| crystal | symmetry | case | theory | remark | result |
|---|---|---|---|---|---|
| tetragonal AlIn₂Sc₃ | P4/mmm, #123 | - | LDA | - | density of states within about 0.4 eV of the Fermi level 0.804 states/eV per atom |
| orthorhombic HfAs | Cmcm, #63 | (110) surface, film thickness 10.0 Å | HSE06 | doubtful: it includes the strain energy of another functional's geometry | surface energy 1.68 J/m² |
| Mg3Pt2PdGa3 | P-62m | (10-10) surface, 18.1 Å film | r2SCAN+D3(BJ)-ATM | doubtful | density of states within about 0.2 eV of the Fermi level 0.330 states/eV per atom |
| monoclinic HfIn₂Cl₂Br₄ | C2/m, #12 | - | MACE-MPA-0 (machine-learned potential) | - | volume 34.9 Å³ per atom |
| monoclinic VNiO₄ | C2/c, #15 | (110) surface, film thickness 9.0 Å | PBEsol | doubtful | electron affinity 7.29 eV |
| monoclinic GaIn₇P₆As₂ | Pm, #6 | In_P⁰ (site 4 of 6), 32-site supercell | r2SCAN | - | mean outward shift of the defect site's first shell of neighbours 0.166 Å; largest shift of a host atom 0.237 Å |
| beta-molybdenum diboride | R3̄m, #166 | W_Mo, site fraction 1/8 | BEEF-vdW | - | density of states within about 0.4 eV of the Fermi level 0.298 states/eV per atom |
| orthorhombic ordered Hg₀.₅Zn₀.₅Se | Pmn2₁, #31 | V_Se⁰ (next to 3 Hg and 1 Zn), 32-site supercell | LDA | - | calculated widest gap near the Fermi level 0.795 eV; calculated gap between filled and empty levels 0.795 eV |